DFT results

Calculations on silicon replacing gallium neighboring zinc replacing gallium (Si(Ga)–Zn(Ga)) in GaN (charge 0, C1 symmetry, local vibrational mode: the 8th highest of 8, in a phonon gap) with r2SCAN (remark: its lab check passed, but had no case like this) yield a harmonic vibrational frequency shift on substituting ³⁰Si for the defect's ²⁸Si of -4.9 1/cm.